First-principles data

VSnS2Se2 (P-3m1) | rVV10 | volume per atom: 22.5 Å³ per atom